First-principles data

PBEsol gives Ba3GeAlSn2 [Imm2] (-4.5% uniaxial strain along [100]) an electronic density of states near the Fermi level (within about 0.2 eV) of 0.533 states/eV per atom, a strain energy of 14.11 meV per atom and a uniaxial stress (tension positive) of -3.030 GPa.
MACE-MPA-0 (machine-learned potential) predicts that tetragonal MnCo2Ni9 [P4/mmm, #123] (under 4 GPa pressure) has a cell volume per atom of 11 Å³/atom.